DFT results

crystal	symmetry	system	functional	mean radial shift ⟨Δr⟩ of the defect's first neighbours (negative if inward) [angstrom]	largest displacement of a host atom [angstrom]
NiAl2O4	Imma	neutral Al vacancy (6-fold site), 28-atom cell	r²SCAN	0.177	0.316
AgAu<sub>2</sub>	I4<sub>1</sub>/amd	neutral V<sub>Ag</sub> defect, 24-atom host supercell	r²SCAN	-0.042	0.083
ZnHg<sub>3</sub>MgTe<sub>5</sub>	Cm	neutral V<sub>Hg</sub> defect (site 1 of 3), 30-atom host supercell	r²SCAN	-0.276	0.339
Sn<sub>2</sub>Ti<sub>2</sub>S<sub>5</sub>Se<sub>3</sub>	Cm	neutral Sn<sub>Se</sub> defect (next to 2 Sn and 1 Ti), 24-atom host supercell	r²SCAN	0.060	0.358
WMo2S5Te	P3m1	neutral Mo-on-W antisite, 63-atom cell	r2SCAN+rVV10	0.005	0.008
SnSi<sub>7</sub>C<sub>2</sub>Ge<sub>6</sub>	Imm2	neutral V<sub>Si</sub> defect (next to 2 C and 2 Ge), 32-atom host supercell	r²SCAN	0.151	0.457
Zr<sub>3</sub>HfO<sub>8</sub>	I-42m	neutral Zr<sub>Hf</sub> defect, 48-atom host supercell	r²SCAN	0.025	0.025
MgC<sub>5</sub>P<sub>2</sub>H<sub>16</sub>O<sub>9</sub>Cl<sub>2</sub>	P-1	neutral V<sub>O</sub> defect (site 1 of 9), 70-atom host supercell	r2SCAN+D3(BJ)	-0.671	0.807